{"compound": "vacant O site near the amorphous SiO2/monolayer MoS2 interface", "system": "5.5 Å into the amorphous SiO2 from interface 2, at a site bonded to 2 Si", "method": "HSE06+D3(BJ)", "remark": "one site in one model; one charge is only metastable; this method missed its lab check", "+1/0 transition energy above the valence-band top of single-layer MoS2 [eV]": -1.78, "(+1/0) charge transition level relative to the monolayer MoS2 CBM, measured downward [eV]": 3.90, "E(+1/0) − E_V, with E_V of amorphous SiO2 [eV]": 0.97, "depth of the (+1/0) defect level below the conduction band edge of amorphous SiO2 [eV]": 6.51}
{"compound": "V_S–Cl pair near the amorphous Al2O3/1L MoS2 heterointerface", "system": "1.5 Å into the monolayer MoS2 from interface 1", "method": "TASK", "remark": "one site in one model; the same calculation in HSE06 missed its lab check", "+1/0 transition energy above the valence-band top of single-layer MoS2 [eV]": 1.63}
{"compound": "H-decorated V_S near the interface of h-BN on 1L MoS2", "system": "1.5 Å into the monolayer MoS2 from interface 1", "method": "HSE06+D3(BJ)", "remark": "one site in one model; one charge is only metastable; includes a wider rearrangement of the stack; this method missed its lab check", "-1/-2 transition energy above the valence-band top of single-layer MoS2 [eV]": 2.60}
{"compound": "S on O's site near the interface of amorphous HfO2 on monolayer MoS2", "system": "0.9 Å into the amorphous HfO2 from interface 2, at a site bonded to 3 Hf", "method": "TASK", "remark": "one site in one model; a nearby site is lower; a lower state of another sort isn't counted; includes a wider rearrangement of the stack; not converged with the cell's size; an unsure charge correction; the same calculation in HSE06 missed its lab check", "+6/+2 transition energy above the valence-band top of single-layer MoS2 [eV]": 1.20}